Computed values

bilayer of α-In2Se3 (fourfold side up) on α-In2Se3 (fourfold side down) in AbBcA AcBbA stacking, -2% equibiaxial strain, bottom-up stacking notation, uppercase anions by LDA (remark: not checked against measurements; a layer's own planes slip at some shifts, so it may keep its form only by symmetry) => E_tot − E_tot(AbBcA BaCcB stacking) 89.51 meV per unit cell, vdW gap d_vdW (atomic plane to atomic plane) 3.703 angstrom